Q: What does PBE+D3(BJ) give for NbWSe2S2 (Pm)?
A: The calculated band gap is 0.0 eV.

Task: estimate the LDA result for Al₄YLa₃O₁₂ (Im3̄m, cubic).
Answer: calculated band gap 3.0 eV

Q: What does HSEsol give for a (001) film of AlTaO4 (about 10 Å thick)?
A: The calculated band gap is 4.5 eV.

Q: What does LAK give for Cs3GaCl6 (Fm-3m)?
A: The calculated band gap is 4.7 eV.

Q: What does HSE06@PBE give for the (010) face of Cd₃SSeTe (Imm2, orthorhombic) (thickness t = 6.6 Å)?
A: The calculated band gap is 1.9 eV.

Q: What does HSE06+D4 give for the (112̄0) face of In₃Ga₂As₅ (R3m, rhombohedral) (thickness t = 4.2 Å)?
A: The calculated band gap is 2.2 eV.

Task: estimate the HSE06@PBE result for a nanosheet of GaInSe₂ (P6₃mc, hexagonal) (1 ML).
Answer: calculated band gap 2.4 eV

Task: estimate the LDA result for beta-Sn3N4 (P63/m).
Answer: calculated band gap 0.0 eV
In the lab, Sn3N4 (γ, spinel, Fd-3m) shows a band gap of 1.6 eV (direct, approximate).